DFT results

PBEsol+DMFT gives Ag$_{2}$AuVTe$_{4}$ (P-42m) a calculated band gap of 0.00 eV.
HSE06 gives NiSn (P6/mmm) a calculated band gap of 0.00 eV.